Calculations on the NbIr(100)/ZnSnP2(110) interface with r2SCAN+rVV10 (remark: this method failed a lab check: work of separation) yield a work of separation of 3.46 J/m².
With r2SCAN+rVV10, we obtain for the MgF2(101)/Mg3Sb2(01-11) interface, fit 2 a work of separation of 0.246 J/m², a shortest nearest-neighbor distance across the interface of 2.04 Å and an interface dipole of -0.274 eV.
With r2SCAN+rVV10, we obtain for Fm-3m Al(111) on C2/c SrGeO3(11-1), fit 2 a shortest nearest-neighbor distance across the interface of 1.84 Å and an interface dipole of 0.999 eV.
With DFT-HSE06, we obtain for BaZnAsF (P4/nmm) a calculated direct band gap of 1.01 eV and a calculated fundamental gap including spin–orbit effects of 0.90 eV.
With r2SCAN+rVV10, we obtain for the Pt(110)/KNbO3(010) interface (remark: this method failed a lab check: work of separation) a work of separation of 1.28 J/m².
With r2SCAN+rVV10, we obtain for the Ti5Si3(10-10)/Zn2SnO4(100) [spinel (110)] interface (remark: this method failed a lab check: work of separation) a work of separation of 3.70 J/m².
With r2SCAN+rVV10, we obtain for the HoMg(110)/Ta(110) interface a work of separation of 3.06 J/m², a shortest nearest-neighbor distance across the interface of 3.00 Å and an interfacial contact potential of -1.23 eV.
With r2SCAN+rVV10, we obtain for the BaMoO4(101)/ferroelectric orthorhombic ZrO2(100) interface a work of separation of 0.640 J/m², a shortest nearest-neighbor distance across the interface of 2.20 Å and an interface dipole of -2.08 eV.
Calculations on Pn-3m Ag2O(110) on R-3m CaCN2(11-20) with r2SCAN+rVV10 yield a work of separation of 1.05 J/m², a shortest nearest-neighbor distance across the interface of 2.14 Å and an interface dipole of 0.892 eV.
Calculations on the Zn(0001)/ML GaSe contact with r2SCAN+rVV10 with HSE06 band edges (remark: this method failed a lab check: a barrier's change between two contacts, against spectra) yield an n-type SBH of 0.707 eV and a p-type SBH of 2.28 eV.
Calculations on Ar(111) on LuNbO4(110), fit 3 with r2SCAN+rVV10 with HSE06 band edges yield a valence band lineup (Ar measured from LuNbO4) of -4.76 eV and a conduction band lineup (Ar measured from LuNbO4) of 0.453 eV.
Calculations on the CoSi2(111)/WSe2(0001) interface with r2SCAN+rVV10 with HSE06 band edges (remark: this method failed a lab check: a barrier's change between two metals on one substrate) yield an n-type SBH of 1.14 eV and a p-type SBH of 0.277 eV.
With r2SCAN+rVV10, we obtain for the ZrSi2(010)/AgLaOS(001) interface (remark: this method failed a lab check: work of separation) a work of separation of 2.37 J/m².
With r2SCAN+rVV10, we obtain for the cubic NbN(100)/NdScO3(100) interface a shortest nearest-neighbor distance across the interface of 2.05 Å and an interface dipole of 0.155 eV.
With r2SCAN+rVV10, we obtain for the Ge2Sb2Te5(0001)/CaF2(111) interface a work of separation of 0.209 J/m², a shortest nearest-neighbor distance across the interface of 3.19 Å and an interface dipole of 0.222 eV.
With DFT-r2SCAN, we obtain for Li2AuSn (F-43m) a modulus of rigidity (G) of 29 GPa and a Young modulus of 77 GPa.